* Ir(Me-amd)(CO) + H2O → IrH(Me-amd)(OH)(CO) (oxidative addition, gas phase), Me-amd: N,N'-dimethylacetamidinate: ωB97X-D3(BJ) O-H distance (broken bond, in the product) 3.00 Å, O-H Mayer bond order (broken bond, in the product) 0.03, Ir-O distance (new bond in the product) 1.96 Å, Ir-O Mayer bond order (new bond in the product) 0.91, Ir-H distance (new bond in the product) 1.54 Å, Ir-H Mayer bond order (new bond in the product) 0.95
* the gas-phase oxidative addition RuH2(PF3)3 + CH3OH → RuH3(CH3O)(PF3)3: ωB97X-D3(BJ) (remark: a species has a lower, rearranged form; a species is a high-lying quintet, not what would really form) O-H distance (broken bond, in the product) 2.86 Å, O-H Mayer bond order (broken bond, in the product) 0.00, Ru-O distance (new bond in the product) 1.91 Å, Ru-O Mayer bond order (new bond in the product) 0.91, Ru-H distance (new bond in the product) 1.72 Å, Ru-H Mayer bond order (new bond in the product) 0.70
* pre-reactive complex for the oxidative addition reaction MoBr4 + H2O → MoH(OH)Br4 in the gas phase, on the triplet surface: ωB97X-D3(BJ) O-H distance (bond that the reaction breaks) 0.97 Å, O-H Mayer bond order (bond that the reaction breaks) 0.95, Mo-O distance (bond that the reaction forms) 2.30 Å, Mo-O Mayer bond order (bond that the reaction forms) 0.33, Mo-H distance (bond that the reaction forms) 2.77 Å, Mo-H Mayer bond order (bond that the reaction forms) 0.00